{"formula": "RhZn7", "sg": "Fm-3m", "xc": "r²SCAN", "11 component of the elastic stiffness tensor in Voigt notation [GPa]": 155, "12 component of the elastic stiffness tensor in Voigt notation [GPa]": 108, "44 component of the elastic stiffness tensor in Voigt notation [GPa]": 69.7}
{"formula": "Sc3TaRu4", "sg": "I4/mmm", "xc": "r²SCAN", "11 component of the elastic stiffness tensor in Voigt notation [GPa]": 299, "12 component of the elastic stiffness tensor in Voigt notation [GPa]": 154, "13 component of the elastic stiffness tensor in Voigt notation [GPa]": 102, "33 component of the elastic stiffness tensor in Voigt notation [GPa]": 329, "44 component of the elastic stiffness tensor in Voigt notation [GPa]": 69.5, "66 component of the elastic stiffness tensor in Voigt notation [GPa]": 124}